monoclinic LaYSc2Au4Ga4 (C2/m) | DFT-HSE06 | density of states within about 0.4 eV of the Fermi energy: 0.343 states/eV per atom | E_mix (ref. YScAu2Ga2 and LaScAu2Ga2, both P-3m1): 9.544 meV/atom
orthorhombic FeCo5Al3Si3 (Imm2) | AM05+SOC | density of states within about 0.4 eV of the Fermi energy: 0.566 states/eV per atom | largest atomic spin magnetic moment: 0.508 μB | largest single-atom μ_orb (magnitude): 0.017 μB